Calculated properties

With PBE+D3(BJ), we obtain for the (010) surface of In2AlPSb2 (Cm, No. 8) (8.8 Å slab) an ionisation energy of 4.93 eV.
Calculations on the (001) surface of rock-salt MgS (Fm-3m) (7.8 Å film) with RPBE+D3 yield an ionisation energy of 5.49 eV.